Within optB88-vdW//rev-vdW-DF2, the reaction Ru(Me-amd)2(CO)2* → Ru(Me-amd)2(CO)* + CO* on Ru(10-15) precovered with 5.9 O per nm² (1.69 nm² cell, Me-amd: N,N'-dimethylacetamidinate) (remark: the same calculation in rev-vdW-DF2 missed its lab check on clean surfaces' barriers; the layer rearranges into a higher form than its reference, and a lower one may exist; the search may have missed a lower arrangement of the layer; only an estimate, as no saddle converged; it binds differently on the clean surface) is found to have a transition-state destabilisation relative to the clean surface, both energies referenced to the gas (positive = less stable) of 1.68 eV.